First-principles data

When pyridine adsorbed on distorted cubic TaN(100), bare (1.54 nm² periodic slab model) is calculated with transition-state theory on rev-vdW-DF2//r²SCAN+rVV10 (remark: not checked against measurements; a structure isn't fully relaxed; its electronic state is in doubt; the ideal slab's distortion is peculiar to this cell), the Arrhenius E_a for molecular desorption at 250 °C is 2.19 eV, the decadic logarithm of the molecular desorption rate constant in s⁻¹ at 150 °C is -7.5, the decadic logarithm of the molecular desorption rate constant in s⁻¹ at 250 °C is -2.5, the decadic logarithm of the molecular desorption rate constant in s⁻¹ at 350 °C is 0.8 and the decadic logarithm of the molecular desorption rate constant in s⁻¹ at 450 °C is 3.2.
We ran transition-state theory on HSE06-D3(BJ)//r²SCAN+rVV10 on diethylzinc adsorbed on a full inhibitor layer of (dimethylamino)trimethylsilane (bound by SiMe3(NMe2) + H* → SiC3H9* + C2H7N; 2.7 per nm²) on a-Al2O3 with a surface OH coverage of 7.2 per nm² (1.11 nm² periodic slab model) (remark: not checked against measurements; one patch of a glass that a learned potential made; the slab has a lower form; with estimated vibrations) and found that its Arrhenius E_a for molecular desorption at 250 °C is 0.68 eV, its decadic logarithm of the molecular desorption rate constant in s⁻¹ at 150 °C is 8.9, its decadic logarithm of the molecular desorption rate constant in s⁻¹ at 250 °C is 10.4 and its decadic logarithm of the molecular desorption rate constant in s⁻¹ at 350 °C is 11.5.
We ran transition-state theory on optB88-vdW//r²SCAN+rVV10 on MoCl5 adsorbed on a full inhibitor layer of aniline (bound by aniline + OH* → C6H6N* + H2O; 3.3 per nm²), less one molecule per cell, on hydroxylated hexagonal La2O3(0001), with 10.0 OH per nm² (1.20 nm² cell) (remark: not checked against measurements; the adsorbed precursor is ionized, so this holds only at about one per cell; the slab has a lower form; the surface has many forms, and lower ones may exist; with estimated vibrations) and found that its Arrhenius E_a for molecular desorption at 400 °C is 1.29 eV, its decadic logarithm of the molecular desorption rate constant in s⁻¹ at 250 °C is 4.1, its decadic logarithm of the molecular desorption rate constant in s⁻¹ at 400 °C is 6.9 and its decadic logarithm of the molecular desorption rate constant in s⁻¹ at 550 °C is 8.6.
We ran transition-state theory on r²SCAN+rVV10 on MoCl5 adsorbed on TiN(111) capped with a complete F layer in place of the next N layer (0.93 nm² periodic slab model) (remark: not checked against measurements) and found that its Arrhenius E_a for molecular desorption at 250 °C is 0.74 eV, its log10 of the attempt frequency for molecular desorption in s⁻¹ at 250 °C is 17.0, its decadic logarithm of the molecular desorption rate constant in s⁻¹ at 150 °C is 8.1, its decadic logarithm of the molecular desorption rate constant in s⁻¹ at 250 °C is 9.8, its decadic logarithm of the molecular desorption rate constant in s⁻¹ at 350 °C is 10.9 and its decadic logarithm of the molecular desorption rate constant in s⁻¹ at 450 °C is 11.7.